formula; space group; system; functional; V/N [Å3/atom]
MoW2HfN4; P-3m1, trigonal; under biaxial strain of +1.2% in the (11-20) plane; PET-MAD-S 1.6 (machine-learned potential); 10.6